Task: estimate the DFT (r2SCAN) result for an extra Mo atom in organosilicate glass (SiCOH), CH₂ bridge fraction 25% (mean over cells' lowest sites) (remark: not checked against measurements; the glass is a bond-switching model; inside a band).
Answer: (3+/2+) level relative to the valence band maximum -0.73 eV

Q: What does DFT (r2SCAN) give for Zn interstitial in a-MgAl₂O₄ (mean over cells' lowest sites) (remark: not checked against measurements; a learned potential made the glass)?
A: The (2+/0) level relative to the valence band maximum is 2.87 eV.

Task: estimate the r2SCAN+rVV10 result for a vacancy on an outer site of N in free-standing monolayer MoSi2N4 (remark: such values missed their lab check).
Answer: (+/0) level relative to the valence band maximum 0.29 eV, donor ionization energy (+/0) 1.61 eV, vacuum-aligned ε(+1/0) -5.18 eV, acceptor ionization energy (0/-) 1.34 eV, (0/-) level's depth below the conduction band minimum 0.57 eV and vacuum-aligned ε(0/-1) -4.13 eV

Q: What does DD-r2SCAN give for the point defect Cᵢ in monoclinic HfO₂ (P2₁/c, #14) (net spin 0 μB at charge 0 and 1 μB at charge -1, in a metastable form at charge -1) (remark: one charge is never the lowest (negative U))?
A: The acceptor ionization energy (0/-) is 4.79 eV and the (0/-) level's depth below the conduction band minimum is 1.79 eV.